ordered Hf₀.₅Zr₀.₅O₂ (Pc), tantalum replacing hafnium, polar orthorhombic phase, Hf and Zr in alternate (001) planes, charge -2, spin 1/2, about C1 symmetry, nucleus: Zr with 7 O at 2.04 to 2.25 Å, 3.4 Å from the atom with the most spin | DD-PBE0 on HSE06 geometries (remark: hardly checked against measurements for such a metal; this charge is never the stable one; the isotropic part is numerically unsure by about 3 MHz; the isotropic part lacks core polarization) | isotropic ⁹¹Zr hyperfine coupling a: -13.7 MHz
monoclinic ZrO2 (P21/c), F on O's site next to Ti on Zr's site, charge 0, spin 1/2, on the O site with 3 Zr at a mean 2.09 Å, about C1 symmetry, nucleus: Zr with 7 O at 2.06 to 2.29 Å, 3.38 Å from the atom with the most spin | HSE06 (remark: hardly checked against measurements for such a metal; the isotropic part is numerically unsure by about 3 MHz; the isotropic part lacks core polarization) | isotropic ⁹¹Zr hyperfine coupling a: -4.75 MHz
wurtzite AlN (P63mc), Sc on Al's site next to Zr on Al's site, charge 0, spin 1/2, about C1 symmetry, nucleus: Zr with 4 N at 2.04 to 2.12 Å, part of the defect and with the most spin | DD-PBE0 on HSE06 geometries (remark: hardly checked against measurements for such a metal; much of the isotropic part may be the PAW potential's error; the isotropic part is numerically unsure by about 3 MHz; the orbital term is left out, and may be large; the isotropic part lacks core polarization) | isotropic ⁹¹Zr hyperfine coupling a: -33.8 MHz
monoclinic HfO2 (P21/c), Zr on Hf's site next to interstitial Cu, charge +2, spin 1/2, about C1 symmetry, nucleus: Zr with 7 O at 2.04 to 2.26 Å, part of the defect, 3.8 Å from the atom with the most spin | r²SCAN on HSE06 geometries (remark: hardly checked against measurements for such a metal; the isotropic part is numerically unsure by about 3 MHz; the isotropic part lacks core polarization; in a test radical the isotropic part was over 25% off the all-electron value) | isotropic ⁹¹Zr hyperfine coupling a: -1.39 MHz
sapphire (alumina), yttrium-zirconium pair (Y_{Al}–Zr_{Al}), charge 0, spin 1/2, about C3 symmetry, nucleus: Zr with 6 O at 2.05 to 2.16 Å, part of the defect and with the most spin | HSE06 (remark: hardly checked against measurements for such a metal; much of the isotropic part may be the PAW potential's error; the isotropic part is numerically unsure by about 3 MHz; the orbital term is left out, and may be large; the isotropic part lacks core polarization) | isotropic ⁹¹Zr hyperfine coupling a: 56.2 MHz